Simulation summary

1. rearranged form of bare C54-TiSi2(001), after adsorbing 7.7 O per nm², in-plane supercell area: 1.57 nm2: r2SCAN+rVV10 (remark: a rebuilt layer, which a real surface needn't reach; from a provisional projection) ICOHP before modification, averaged over the intact back bonds between Ti and lifted surface Si bound to 4 added O -2.45 eV, post-modification average ICOHP of the intact back-bonds to Ti from a raised surface Si coordinated to 4 added O -0.45 eV
2. c-indium(III) oxide, In-site vacancy complexed with substitutional N on the O site, In sublattice position coordinated by 6 O atoms, mean separation 2.19 Å, total spin magnetization 0 μB (charge state +2), 1 μB (charge state +1): DD-r2SCAN (remark: it has rearranged away from the named sites; one charge is never the lowest (negative U); the host also self-traps holes; such barriers missed their lab check, and real ones can be far lower) classical activation energy for hole capture at charge +1, from the CC diagram 0.24 eV
3. beta-silicon nitride in P6_3/m, interstitial O atom complexed with substitutional Hf on the Si site, defect charge of -2: r2SCAN meta-GGA Bader charge on a single Si atom at 6.2 Å from the defect centre 3.07 e
4. wurtzite GaN with 8.33% Li and 16.7% Si on the cation sublattice, zero external stress, single Ga36Si8Li4N48 SQS cell, concerted ferroelectric switching via layered hexagonal geometry: DFT (PBEsol) (remark: not checked against measurements) polarisation switching barrier 443.3 meV per formula unit, ΔE(reversed − initial), same dopant site occupancy -1.2 meV per formula unit, Ps = ΔP/2 along the c axis 138.7 μC/cm2
5. ordered Mg0.5Zn0.5Se in P-4m2, substitutional Zr on the Zn site, alloy with ordered site occupancies: r2SCAN+rVV10 dNN(Zr–Se) at q = +1 2.61 angstrom, Zr off-site displacement, q = +1 0.02 angstrom, dNN(Zr–Se) at q = 0 2.69 angstrom, Zr off-site displacement, q = 0 0.01 angstrom
6. amorphous Ga-Zn oxide (Ga:Zn = 1:2), O atom (bonded to 4 Zn at 1.87 to 2.32 Å), defect-free, quenched sample 6: LAK on r2SCAN geometries (remark: such values missed their lab check; a learned potential made the glass) ¹⁷O QCC (C_Q) 3.64 MHz
7. aluminum arsenide (AlAs) in F-43m, Al PKA, E_recoil = 9.95 eV, single run, T = 0 K, N = 144 atoms, CN = 4 (As), PKA direction [0.34 0.92 -1], 49° off the PKA→As bond vector, impact parameter b = 1.0 Å to Al 3.9 Å ahead: r2SCAN molecular dynamics recoil atom kinetic energy after 3.99 fs 9.48 eV, recoil atom kinetic energy after 5.35 fs 9.16 eV, recoil atom kinetic energy after 8.16 fs 8.34 eV, recoil atom kinetic energy after 11.12 fs 7.47 eV, recoil atom kinetic energy after 15.85 fs 6.54 eV, recoil atom kinetic energy after 24.27 fs 5.77 eV
8. GaN (P63mc) at a doping level of 1.2×10²¹ cm⁻³ (2.78% substitution of Ga by In), periodic dopants in charge state q = 0, undoped lattice parameters from r2SCAN, w/o SOC: TASK on r2SCAN geometries (remark: not checked against measurements) rms electron–impurity matrix element times supercell volume at momentum transfer 0.61 Å⁻¹, 1.21 eV from the band edge 45 eV Å³